Simulation summary

At the BEEF-vdW on rev-vdW-DF2 geometries level, an ordered monolayer of the phosphonic acid C8H19O3P (R-PO(OH)2 → RPO3H* + ½ H2, R = octyl) on (111) face of bare nickel (areal density 3.21 nm⁻², 1-molecule supercell) (remark: not checked against measurements; uncertain by about 0.2 μB) shows a spin moment change Δm_s of the FM slab on coating of 0.2 μB per molecule.
At the r2SCAN+rVV10 on rev-vdW-DF2 geometries level, an ordered monolayer of the phosphonic acid C18H39O3P (R-PO(OH)2 → RPO3* + H2, R = octadecyl) on (0001) face of bare cobalt (areal density 3.17 nm⁻², 1-molecule supercell) (remark: not checked against measurements; uncertain by about 0.2 μB) shows a spin moment change Δm_s of the FM slab on coating of 0.9 μB per molecule.